PW91 gives SnSi5 (space group P31m) a reciprocal of the direction-averaged inverse hole effective mass of 0.210 m0. DFT (PBE) gives α-Si3N4 (space group P31c) (+0.5% biaxial strain in the (0001) plane) (remark: doubtful) a reciprocal of the direction-averaged inverse hole effective mass of 1.395 m0. LAK gives ordered Hf$_{0.5}$Ti$_{0.5}$O$_{2}$ (space group C2/m) a reciprocal of the direction-averaged inverse hole effective mass of 3.405 m0. DFT (PBEsol) gives CaSeO$_{4}$ (calcium selenate) (space group Cmcm) (remark: doubtful) a reciprocal of the direction-averaged inverse hole effective mass of 3.380 m0. DFT (PBE) gives a 2D form of PbI$_{2}$ (lead iodide) a reciprocal of the direction-averaged inverse hole effective mass of 1.312 m0 and a mean 2D Young's modulus of 13.35 N/m. DFT (PBE) gives ScGa$_{3}$O$_{6}$ (space group Cm) (-2.4% (001) biaxial strain) a reciprocal of the direction-averaged inverse hole effective mass of 3.542 m0, a strain-induced change in total energy of 11.87 meV per atom and a ⟨σ$_{∥}$⟩ (tension positive) of -6.868 GPa. revTPSS gives SnTi$_{2}$Ba$_{3}$O$_{9}$ (space group Pmm2) (remark: doubtful) a reciprocal of the direction-averaged inverse hole effective mass of 1.157 m0. DFT (PBE) predicts that wurtzite AlN (space group P63mc) (+2% uniaxial strain along [11-20]) has a reciprocal of the direction-averaged inverse hole effective mass of 0.691 m0.